Q: What does transition-state theory on RPBE//r2SCAN+rVV10 give for the reaction SiH2I2(g) → SiH2I* + I* (dissociative adsorption) at the two atoms of one dimer (bare Si and bare Si) on chlorine-passivated (2×1) reconstruction of the silicon (001) surface, outside the reaction site (2.36 nm² supercell) (remark: r2SCAN+rVV10 missed its lab check on barriers)?
A: The log10 of the reaction rate per free site in s⁻¹ from the gas at 1 Torr and 800 °C is 0.1 and the log10 of the reaction rate per free site in s⁻¹ from the gas at 1 Torr and 1000 °C is 0.2.

Task: estimate the transition-state theory on rev-vdW-DF2//r2SCAN+rVV10 result for the reaction O-SiCl3* + H → O-SiCl2* + HCl (ligand's removal by a hydrogen atom; following O-H* + SiCl4 → O-SiCl3* + HCl; the grafted Si is bonded to one O of the surface) on low-cristobalite SiO$_2$(101) with 4.9 single silanol groups per square nanometre (1.63 nm² supercell) (remark: not checked against measurements).
Answer: log10 of the reaction rate per free site in s⁻¹ from the gas at 1 Torr and 100 °C 0.9, log10 of the reaction rate per free site in s⁻¹ from the gas at 1 Torr and 200 °C 1.9, log10 of the reaction rate per free site in s⁻¹ from the gas at 1 Torr and 300 °C 2.5 and log10 of the reaction rate per free site in s⁻¹ from the gas at 1 Torr and 400 °C 3.0